{"compound": "LaTeO3F", "space_group": "#2", "system": "uniaxial [100] strain of +1%, laterally clamped", "method": "PBEsol", "theoretical smallest direct gap [eV]": 3.622}